Simulation summary

* TlVO3 [Pbcm]: r²SCAN crystallographic density D<sub>x</sub> 6.05 g/cm^3, formation energy with respect to competing phases 2 meV/atom, E<sub>coh</sub> 5.16 eV/atom; vs observed: density = 6.09 g/cm³ (290 K)
* InYTe<sub>2</sub> [R-3m]: r²SCAN formation energy per atom -1.16 eV/atom
* Ni<sub>9</sub>U<sub>2</sub>Y [R-3m]: r²SCAN formation energy per atom -0.29 eV/atom
* Ba<sub>2</sub>GeP<sub>2</sub> (110) surface [P2<sub>1</sub>/c]: r2SCAN+rVV10 specific surface energy 0.67 J/m²
* FePO<sub>4</sub>-II: r2SCAN+U theoretical smallest direct gap 2.32 eV
* Th<sub>2</sub>CN [R-3m]: r²SCAN crystallographic density D<sub>x</sub> 11.05 g/cm^3, formation energy with respect to competing phases -3 meV/atom, E<sub>coh</sub> 7.16 eV/atom, density of states at the Fermi level 0.31 per eV per atom
* maslovite (PtBiTe): r2SCAN+rVV10, harmonic DFT (r2SCAN) frequency of the lowest-lying period-doubling lattice mode (imaginary taken as negative) 33 1/cm, highest Γ-point phonon frequency without LO-TO splitting (r2SCAN) 152 1/cm, lowest Γ-point optical phonon frequency (r2SCAN, negative if imaginary) 47 1/cm, average phonon frequency ⟨ω⟩ calculated with r2SCAN 104 1/cm, r2SCAN-calculated energy of zero-point motion 19.4 meV/atom, r2SCAN ratio of the top to the bottom of the first phonon gap (1 if gapless) 1
* Sr3Al2O6 [C2/c], temperature: 900, bands: hse06, carriers: electrons, doping: 19: AMSET without the carriers' screening of phonons (r2SCAN's bands fitted to HSE06's, with spin-orbit coupling) electron mobility at 900 K (AMSET) 6 cm²/(V s), AMSET electron mobility along the second-best axis at 900 K 6 cm²/(V s), POP share of the total electron scattering rate at 900 K (pure crystal) 99 %, polar optical phonon scattering rate of electrons in the pure crystal at 900 K 702.4 per ps, electron mobility at n = 10¹⁹ cm⁻³ and 900 K (AMSET) 5 cm²/(V s), electrical conductivity σ calculated with AMSET for 10¹⁹ cm⁻³ electron doping at 900 K 9 S/cm
* Ti<sub>3</sub>C<sub>2</sub> (01-15) surface [R-3m]: r²SCAN electron work function 3.89 eV
* ordered Cd<sub>0.25</sub>Zn<sub>0.75</sub>S [P-43m], bands: hse06, direction: fastest, kelvin: 300, field: 100, length: 50, screening: 0.078, alpha: 0.55, deformation: 1.5: ensemble Monte Carlo (on r2SCAN's valleys corrected by HSE06, with an input set by hand) (remark: with an input chosen by hand) average electron transit velocity for the first 50 nm traveled in a 100 kV/cm field 2.04 10⁷ cm/s, electron mobility parallel to the electric field (Monte Carlo) 440 cm²/(V s)
* PtNiDy<sub>2</sub>O<sub>6</sub> [P2<sub>1</sub>/c]: r2SCAN+U (remark: 4f levels left out) theoretical smallest direct gap 2.38 eV
* BaSiO<sub>3</sub> [C2/c]: r²SCAN crystallographic density D<sub>x</sub> 4.14 g/cm^3, formation energy with respect to competing phases -20 meV/atom, E<sub>coh</sub> 6.29 eV/atom; vs observed: BaSiO3 (P212121): density = 4.4 g/cm³
* TiNbN2 [P4/mmm]: r²SCAN optical transmission window width above the lowest-energy plasmon 0.00 eV, bandwidth of hyperbolic dispersion 0.00 eV, chroma √(a*² + b*²) 12, L* value 94.4, a* value -2, color coordinate b* 12
* Zn<sub>3</sub>La<sub>2</sub>Ge<sub>6</sub> [Cmcm], gap: HSE06: Meep, on r2SCAN reticle-induced offset in best focus between two pitches 13.7 nm, photomask dense-line image contrast 92.1 %
* Pt<sub>7</sub>ZrSr<sub>2</sub>Ge<sub>3</sub> (114) surface [I-4m2]: r²SCAN specific surface energy 1.27 J/m²
* V<sub>4</sub>MgO<sub>10</sub> [P-1]: Boltzmann equation in r2SCAN+U (remark: without scattering by spins) lattice thermal conductivity anisotropy κ<sub>max</sub>/κ<sub>min</sub> at 300 K (r2SCAN+U, BTE) 1.52, smallest principal value of the r2SCAN+U lattice thermal conductivity tensor at 300 K 7.00 W/m·K, orientation-averaged phonon thermal conductivity at T = 300 K from r²SCAN+U Boltzmann transport calculations 9.01 W/m·K